Formula; System; Method; Remark; Result
HCOOH(a) → COOH(a) + H(a) on the Ir(111) surface with a preadsorbed chlorine density of 7.8 atoms/nm²; lateral cell area: 1.03 nm²; optB88-vdW//rev-vdW-DF2; "the same calculation in rev-vdW-DF2 missed its lab check on clean surfaces' barriers; the layer rearranges into a higher form than its reference, and a lower one may exist; the search may have missed a lower arrangement of the layer"; "activation barrier from the adsorbed reactant 0.64 eV; reverse activation barrier from the separately adsorbed products 0.90 eV; energy of the transition state relative to the gas-phase reactant 0.28 eV"
CoSi2(110), Co/Si-terminated: cyclo[C(CHCH3)CHCHCHCH]* → cyclo[C(CCH3)CHCHCHCH]* + H*; -; r2SCAN+rVV10//rev-vdW-DF2; the same calculation in rev-vdW-DF2 missed its lab check; "activation barrier from the adsorbed reactant 1.05 eV; energy of the transition state relative to the gas-phase reactant -1.54 eV"
dissociation of adsorbed SiH3Cl into adsorbed SiH2Cl and H on Ni/Si-terminated NiSi(111) with 6.9 preadsorbed Cl atoms per nm²; lateral cell area: 1.16 nm²; RPBE//rev-vdW-DF2; the reactant is unbound in this method, so this means little; activation barrier from the adsorbed reactant 1.20 eV
splitting of chemisorbed SiFN(CH3)2 into adsorbed SiN(CH3)2 and a fluorine adatom on Si-terminated Mo5Si3(110); -; RPBE//rev-vdW-DF2; -; activation barrier from the adsorbed reactant 0.67 eV
reaction AlH3(N(CH3)3)* → AlH2(N(CH3)3)* + H* on Al/Ir-terminated IrAl(110) precovered with 15.6 Ir per nm²; lateral cell area: 1.02 nm²; RPBE//rev-vdW-DF2; "a bond is so stretched that an adsorbate may be little more than its pieces; an adsorbed state may be short-lived; it may split as it lands"; activation barrier from the adsorbed reactant 0.06 eV
surface step Ni(CH2CHCH2)2(ads) → Ni(CH2CHCH2)(ads) + CH2CHCH2(ads) on Al/Ni-terminated NiAl(110) with a preadsorbed C2H5 coverage of 5.3 nm⁻²; lateral cell area: 0.94 nm²; optB88-vdW//rev-vdW-DF2; "the same calculation in rev-vdW-DF2 missed its lab check on clean surfaces' barriers; the layer has a lower arrangement that the search missed; the layer rearranges into a higher form than its reference, and a lower one may exist"; "activation barrier from the adsorbed reactant 1.67 eV; energy of the transition state relative to the gas-phase reactant 1.11 eV"
C2H2* → CHC* + H* on Rh(100); -; optB88-vdW//rev-vdW-DF2; the same calculation in rev-vdW-DF2 missed its lab check; "activation barrier from the adsorbed reactant 0.86 eV; energy of the transition state relative to the gas-phase reactant -2.34 eV"
dissociation of adsorbed SiI2N(CH3)2 to adsorbed N(CH3)2 and SiI2 on Sc/Si-terminated ScSi(010) (c < a < b setting); -; optB88-vdW//rev-vdW-DF2; "the same calculation in rev-vdW-DF2 missed its lab check; a reactant or product has no intact minimum; further bonds break past the saddle"; activation barrier from the adsorbed reactant 0.75 eV
surface step HCl_ads → Cl_ads + H_ads on D0_23-ZrAl3(110) (Al-terminated); -; r2SCAN+rVV10//rev-vdW-DF2; the same calculation in rev-vdW-DF2 missed its lab check; "activation barrier from the adsorbed reactant 0.10 eV; energy of the transition state relative to the gas-phase reactant -0.15 eV"
bond cleavage in adsorbed C2H6 yielding C2H5* + H* on the Mo/Si termination of tetragonal MoSi2(110); -; rev-vdW-DF2; this method missed its lab check; "activation barrier from the adsorbed reactant 0.93 eV; energy of the transition state relative to the gas-phase reactant 0.56 eV"
the reaction Al(CH3)2F* → Al(CH3)2* + F* on Pt(111); -; RPBE//rev-vdW-DF2; "a bond is so stretched that an adsorbate may be little more than its pieces; the barrier may be far too high, as the path may not begin at the reactant's lowest pose; a reactant or product has no intact minimum"; activation barrier from the adsorbed reactant 1.50 eV
TaCl* → Ta* + Cl* on Al3Ta(110), Al termination, I precoverage 2.9 nm⁻²; lateral cell area: 1.4 nm²; rev-vdW-DF2; "this method missed its lab check on clean surfaces' barriers; an adsorbed state may be short-lived"; "activation barrier from the adsorbed reactant 0.43 eV; reverse activation barrier from the separately adsorbed products 0.29 eV"
reaction Hf(NH2)CpCl* → Hf(HCl)Cp(NH)* on Hf/N-terminated HfN(100); -; rev-vdW-DF2; "this method missed its lab check; the path's real top is probably higher; probably too high; only an estimate, as no saddle converged; the top lies below the separated reactants or products"; activation barrier from the adsorbed reactant 2.86 eV
SiHCl3* → SiHCl2* + Cl* on Si-terminated ZrSi2(021) (c < a < b); -; RPBE//rev-vdW-DF2; "the saddle is mainly another motion than the bond's breaking; the reactant is unbound in this method, so this means little"; activation barrier from the adsorbed reactant 0.54 eV
the reaction Al(CH3)3* → Al(CH3)2* + CH3* on Al-terminated RuAl(100) precovered with 3.1 (Cp) per nm²; 1.61 nm² cell; r2SCAN+rVV10//rev-vdW-DF2; "the same calculation in rev-vdW-DF2 missed its lab check on clean surfaces' barriers; the barrier may be far too high, as the path may not begin at the reactant's lowest pose"; "activation barrier from the adsorbed reactant 1.73 eV; energy of the transition state relative to the gas-phase reactant 0.99 eV"
reaction Ti(N(CH3)2)2Cl2* → Ti(N(CH3)2)Cl2* + N(CH3)2* on Si-terminated C54-TiSi2(111) precovered with 3.7 N(CH3)2 per nm²; lateral cell area: 1.36 nm²; rev-vdW-DF2; "this method missed its lab check on clean surfaces' barriers; the barrier may be too high, as the path starts above the reactants' lowest state; the layer rearranges into a higher form than its reference, and a lower one may exist"; "activation barrier from the adsorbed reactant 2.48 eV; energy of the transition state relative to the gas-phase reactant 2.00 eV"
reaction HCl* → Cl* + H* on Si-terminated MnP-type RhSi(011) (axes b < a < c) precovered with 8.8 Cl per nm²; lateral cell area: 1.58 nm²; optB88-vdW//rev-vdW-DF2; "the same calculation in rev-vdW-DF2 missed its lab check on clean surfaces' barriers; the saddle has no imaginary mode on a rigid slab"; "activation barrier from the adsorbed reactant 0.52 eV; reverse activation barrier from the separately adsorbed products 1.05 eV"
reaction Ni(CH2CHCH2)(Cp)* → Ni(CH2CCH2)(Cp)* + H* on Ni-terminated δ-Ni2Si(100) (axes b < a < c) precovered with 22.9 Ni per nm²; lateral cell area: 1.05 nm²; r2SCAN+rVV10//rev-vdW-DF2; "the same calculation in rev-vdW-DF2 missed its lab check on clean surfaces' barriers; may include the slab's own magnetism; an adsorbate's ring lies on the surface, and has nearly left its metal; an adsorbed state may be short-lived; the program warned about an electronic state"; activation barrier from the adsorbed reactant 1.04 eV
N2H4* → NH2NH* + H*, Ru(10-15), 2.4 Me-amd nm⁻² precoverage; 1.69 nm² cell, Me-amd: N,N'-dimethylacetamidinate; RPBE//rev-vdW-DF2; the barrier may be too high, as the path starts above the reactants' lowest state; "activation barrier from the adsorbed reactant 1.08 eV; reverse activation barrier from the separately adsorbed products 0.79 eV"
reaction Al(Me-amd)I* → Al(Me-amd)* + I* on Al/Cu-terminated θ-CuAl2(101); Me-amd: N,N'-dimethylacetamidinate; RPBE//rev-vdW-DF2; the top lies below the separated reactants or products; activation barrier from the adsorbed reactant -0.14 eV
(CH3)2NNH2(a) → CH3N(CH2)NH2(a) + H(a) on the Mo(110) surface with a preadsorbed iodine density of 5.3 atoms/nm²; lateral cell area: 1.12 nm²; r2SCAN+rVV10//rev-vdW-DF2; "the same calculation in rev-vdW-DF2 missed its lab check on clean surfaces' barriers; the barrier may be too high, as the path starts above the reactants' lowest state"; "activation barrier from the adsorbed reactant 0.94 eV; energy of the transition state less that on the clean surface, both relative to the gas 1.27 eV"
reaction AlH3(N(CH3)3)* → AlH2(N(CH3)3)* + H* on Al-terminated γ-TiAl(110) precovered with 8.8 CH3 per nm²; lateral cell area: 1.37 nm²; optB88-vdW//rev-vdW-DF2; "the same calculation in rev-vdW-DF2 missed its lab check on clean surfaces' barriers; the surface itself rearranges; the layer rearranges into a lower form than its reference; it may split as it lands; counts from the reactant's rearranged layer; the search may have missed a lower arrangement of the layer; may include a further rebuilding of the surface; the layer is metastable"; activation barrier from the adsorbed reactant 0.80 eV
dissociation of adsorbed MoO2Cl2 into MoO2Cl* and Cl* on Si-terminated Mo3Si(110) bearing 3.7 N(CH3)2 per nm²; lateral cell area: 1.35 nm²; optB88-vdW//rev-vdW-DF2; "the same calculation in rev-vdW-DF2 missed its lab check on clean surfaces' barriers; the layer rearranges into a higher form than its reference, and a lower one may exist; the search may have missed a lower arrangement of the layer"; "activation barrier from the adsorbed reactant 0.63 eV; energy of the transition state relative to the gas-phase reactant -1.90 eV; energy of the transition state less that on the clean surface, both relative to the gas 0.73 eV"
cyclo[C(CH3)(SiH3)CHCHCHCH](ads) → cyclo[C(CH3)(SiH2)CHCHCHCH](ads) + H(ads) on Si-terminated HfSi(210) (axis convention b < c < a); -; r2SCAN+rVV10//rev-vdW-DF2; the same calculation in rev-vdW-DF2 missed its lab check; "activation barrier from the adsorbed reactant 0.20 eV; energy of the transition state relative to the gas-phase reactant -1.92 eV"
the reaction Ir(PF3)* → Ir* + PF3* on Si-terminated IrSi(011) (axes b < a < c) precovered with 10.2 P per nm²; 1.57 nm² cell; r2SCAN+rVV10//rev-vdW-DF2; the same calculation in rev-vdW-DF2 missed its lab check on clean surfaces' barriers; "activation barrier from the adsorbed reactant 1.96 eV; energy of the transition state less that on the clean surface, both relative to the gas -0.45 eV"